Computed values

crystal	space group	case	method	remark	result
tetragonal Ca2Mg5Y	I4/mmm, #139	Ca(i)× defect, 32-atom cell	HSE	-	density of states within about 0.4 eV of the Fermi level 0.547 states/eV per atom
tetragonal Ru2PtGa4	I4/mmm, #139	Ni(Pt) defect, 1 in 4	GGA-PBEsol	-	density of states within about 0.4 eV of the Fermi level 0.394 states/eV per atom
PdAu4Ag5	P4/mmm	neutral Ag vacancy (site 2 of 3), 40-atom cell	r²SCAN	-	density of states within about 0.4 eV of the Fermi level 0.323 states/eV per atom
Sc2ZrGaN	P4/mmm	neutral Zr interstitial, 30-atom cell	GGA-PBEsol	-	density of states within about 0.4 eV of the Fermi level 0.546 states/eV per atom
hexagonal MgLaSn	P6_3/mmc, #194	Ag(Mg) defect, 1 in 12	r²SCAN	-	density of states within about 0.4 eV of the Fermi level 0.506 states/eV per atom
tetragonal BaAg6P2	P4/mmm, #123	La(Ba) defect, 1 in 4	HSE	-	density of states within about 0.4 eV of the Fermi level 0.252 states/eV per atom
B1 NbC	-	In(Nb) defect, 1 in 16	GGA-PBEsol	-	density of states within about 0.4 eV of the Fermi level 0.365 states/eV per atom
triclinic VHf2NbC4	P-1, #2	B(C) defect (next to 3 Hf, 1 Nb and 2 V), 1 in 16	r2SCAN+SOC	-	density of states within about 0.4 eV of the Fermi level 0.365 states/eV per atom
1T-NbS2	-	Ge(S) defect, 1 in 18	GFN1-xTB (tight binding)	doubtful: this method may have relaxed the cell to another structure than the given one	density of states within about 0.4 eV of the Fermi level 0.902 states/eV per atom
tetragonal Ir3PtGa4	P4/mmm, #123	Hg(Ga) defect (14-fold site), 1 in 16	N12	-	density of states within about 0.4 eV of the Fermi level 0.283 states/eV per atom
Pt8Zn4Si3Ge	Cm	-	GGA-PBEsol	-	density of states within about 0.4 eV of the Fermi level 0.337 states/eV per atom; energy of mixing from Pt2ZnSi and Pt2ZnGe in the P21/m structure 1.403 meV/atom
cubic Lu4NiGa12	Im-3m, #229	-	GGA-PBEsol	doubtful	density of states within about 0.4 eV of the Fermi level 0.226 states/eV per atom
orthorhombic La2IrPt3Ga4	C222, #21	-	DFT-LDA	-	density of states within about 0.4 eV of the Fermi level 0.580 states/eV per atom
Y2CoNi3Ga4	P-4m2	neutral Ni vacancy (4-fold site), 30-atom cell	BEEF-vdW	-	density of states within about 0.4 eV of the Fermi level 0.698 states/eV per atom
Ga5Al7	C2/m	neutral Ga vacancy (next to 10 Al and 2 Ga), 36-atom cell	GGA-PBEsol	-	density of states within about 0.4 eV of the Fermi level 0.407 states/eV per atom
tetragonal TaVPt14	P4/mmm, #123	neutral antisite vanadium on the Pt sublattice (site 5 of 5), 32-atom cell	GGA-PBEsol	-	density of states within about 0.4 eV of the Fermi level 0.876 states/eV per atom; spin polarisation near the Fermi level 3.73 %; largest spin moment on one atom 0.278 μB